Simulation summary

Within r2SCAN+U, NaCr2Cl6 (C2/m, monoclinic) is found to have an electric field gradient V_zz at Na of -0.38 ×10²¹ V/m², an asymmetry parameter of the electric field gradient at Na of 0.46, a magnitude of C_Q(Na) of 0.957 MHz, a highest nuclear quadrupole resonance frequency of sodium of 0.496 MHz, an electric field gradient V_zz at Cr of 5.24 ×10²¹ V/m² and an asymmetry parameter of the electric field gradient at Cr of 0.01.
Within r2SCAN meta-GGA, NiCu4Au5 (P4/mmm, tetragonal) is found to have an atomic volume of 14 Å³ per atom.
Within r2SCAN meta-GGA, TiP2S6 (Fdd2) is found to have an elastic stiffness C44 of 13.9 GPa, an elastic stiffness C55 of 1.8 GPa and an elastic stiffness C66 of 10.2 GPa.
Nb6FeNi (I4/mmm, tetragonal) was studied in r2SCAN meta-GGA, where its niobium 4d occupation number per atom equals 4.3, its centre of gravity of the occupied Nb 4d states with respect to the Fermi energy equals -2.02 eV, its iron 3d occupation number per atom equals 6.7, its centre of gravity of the occupied Fe 3d states with respect to the Fermi energy equals -2.31 eV, its nickel 3d occupation number per atom equals 8.7 and its centre of gravity of the occupied Ni 3d states with respect to the Fermi energy equals -2.27 eV.
Within r2SCAN meta-GGA, Sr2RhGa6 (P-3m1) is found to have a mean atoms-in-molecules (AIM) charge on Sr of 1.31 e, a mean atoms-in-molecules (AIM) charge on Rh of -0.99 e and a mean atoms-in-molecules (AIM) charge on Ga of -0.27 e.
Within r2SCAN meta-GGA, Ti6TaIr5 (Cmmm, orthorhombic) is found to have an electric field gradient V_zz at Ta of 9.93 ×10²¹ V/m², an asymmetry parameter of the electric field gradient at Ta of 0.32, a magnitude of C_Q(Ta) of 761 MHz and a highest nuclear quadrupole resonance frequency of tantalum of 161 MHz.
Within r2SCAN+U, AcCoSbO6 (C2, monoclinic) is found to have a valence-band hole effective mass at an angle of 20° to c of 3.5 mₑ, a hole mass along the b-axis of 5.0 mₑ and a valence-band hole effective mass at an angle of 20° to the reciprocal axis a* of 12 mₑ.
Within r2SCAN meta-GGA, Sr4CuSn8 (Pmm2) is found to have an electric field gradient V_zz at Cu of -1.53 ×10²¹ V/m², an asymmetry parameter of the electric field gradient at Cu of 0.24, a magnitude of C_Q(Cu) of 8.15 MHz and a highest nuclear quadrupole resonance frequency of copper of 4.11 MHz.
Within r2SCAN meta-GGA, Pd7InAs2Te2 (I4/mmm) is found to have a ρλ figure of merit along the worst transport axis of 58.1 ×10⁻¹⁶ Ω m².
Within r2SCAN meta-GGA, Hf4CoZn3 (P4/mmm, tetragonal) is found to have a lightness in the CIE L*a*b* color space of 78, a CIE a* of 0.00, a colour coordinate b* of 4 and a C*_ab of 4.
Within r2SCAN meta-GGA, Ba3Zn4Sn2 (C2/m, monoclinic) is found to have a total m_s (with SOC) of 0.67 μB per formula unit.
Within r2SCAN+rVV10, Pd4SnTe5 (C2/m) is found to have a hyperbolic bandwidth of 0.00 eV and a mean interband ε″ (800–2500 nm) of 33.
Within r2SCAN meta-GGA, YAu6In (Pmm2, orthorhombic) is found to have a mean interband ε″ (800–2500 nm) of 50.
Ba8MgGa2 (Imm2, orthorhombic) was studied in r2SCAN meta-GGA, where its free-carrier plasma frequency equals 1.22 eV, its rms Fermi velocity ⟨v_F²⟩^(1/2) equals 2.05 ×10⁵ m/s, its bulk resistivity × electron mean free path equals 72.9 ×10⁻¹⁶ Ω m², its minimum plasma energy ħω_p equals 1.08 eV, its plasma frequency along the direction where it is highest equals 1.34 eV and its ρ × λ (best axis) equals 61.9 ×10⁻¹⁶ Ω m².
Sc5Bi4Te (I4/m, tetragonal) was studied in r2SCAN+rVV10, where its reflectivity (450 nm) equals 45 %, its reflectivity (550 nm) equals 44 %, its reflectivity (633 nm) equals 43 % and its reflectivity (650 nm) equals 43 %.
Within r2SCAN meta-GGA, Zr5Ga2Bi2 (Cmce, orthorhombic) is found to have a lightness in the CIE L*a*b* color space of 73, a CIE a* of 0.00, a colour coordinate b* of 5 and a C*_ab of 5.